First-principles data

1. cyclo[C(CH(CH3)2)CH2CH2CH(CH3)CHCH] adsorbed on Ru(10-11): rev-vdW-DF2 Bader net charge Q_ads -0.36 e, adsorption-induced work function change at a coverage of one adsorbate per 1.59 nm² -0.93 eV, wavenumber of the stiffest harmonic adsorbate mode 3011 cm-1
2. NH2(ads) on (CH3)3CN-precovered Mo(110) with a (CH3)3CN areal density of 2.9 × 10^14 cm⁻², 1.75 nm² cell: rev-vdW-DF2 Bader net charge Q_ads -0.53 e, ΔΦ_ads -0.09 eV, wavenumber of the stiffest harmonic adsorbate mode 3420 cm-1
3. Hf(OEt)4 adsorbed on amorphous SiO2 with 2.1 OSiMe3 and 2.1 OH per nm², coverage 0.69 per nm², intact: r2SCAN+rVV10 (remark: one small patch, and a learned potential made the glass; the surface is metastable, as it has a lower form) sum of the net atomic Bader charges over the adsorbate 0.00 e, VL shift upon adsorption -0.02 eV
4. benzotriazole adsorbed on hydroxylated α-Al2O3(0001), with 15.3 bridging OH per nm², coverage 0.73 per nm², intact: r2SCAN+rVV10 sum of the net atomic Bader charges over the adsorbate 0.00 e, VL shift upon adsorption 0.35 eV